Computed values

When tetragonal ScZrCuZn (P4mm) (lattice parameters set to ScZrAuZn values) is calculated with r²SCAN, the mean nearest-neighbour distance is 2.889 Å and the average distance from the Cu site to its 14 nearest neighbors is 3.084 Å.

When sphalerite-type CdSe (-2.4% strain along [111], no Poisson relaxation) is calculated with r²SCAN, the mean nearest-neighbour distance is 2.633 Å, the shortest Se–X distance (X in the first shell) is 2.633 Å and the d_max from Se to its first coordination shell is 2.639 Å.

When graphite (C) (P6_3/mmc) (shear strain of +2.4% between the [11-20] and [0001] directions) is calculated with r²SCAN+rVV10, the mean nearest-neighbour distance is 1.418 Å, the shortest C–X distance (X in the first shell) is 1.418 Å and the d_max from C to its first coordination shell is 1.418 Å.

We ran r²SCAN on SrS2 (C2/c) (on the lattice of SrSe2) and found that its mean nearest-neighbour distance is 2.472 Å and its mean radius of the first coordination shell around the sulfur site is 2.128 Å.

When PbCd3Se2S2 (C2) (+3% shear strain between [001] and [010]) is calculated with PBEsol, the mean nearest-neighbour distance is 2.587 Å, the shortest Cd–X distance (X in the first shell) is 2.506 Å and the d_max from Cd to its first coordination shell is 2.686 Å.

We ran r²SCAN on CoPtGe2Si2 (R-3m) (on the lattice of CoNiGe2Si2) and found that its mean nearest-neighbour distance is 2.287 Å and its average distance from the Pt site to its 8 nearest neighbors is 2.463 Å.

We ran r²SCAN on rhombohedral AlRhF6 (R-3) (+3% strain along [1-100], no Poisson relaxation) and found that its mean nearest-neighbour distance is 1.832 Å, its shortest F–X distance (X in the first shell) is 1.806 Å and its d_max from F to its first coordination shell is 1.993 Å.

We ran r²SCAN on monoclinic Fr2CsK3Cl6 (C2/m) (lattice parameters set to Fr2CsK3Br6 values) and found that its mean nearest-neighbour distance is 3.431 Å and its average distance from the Cl site to its 6 nearest neighbors is 3.509 Å.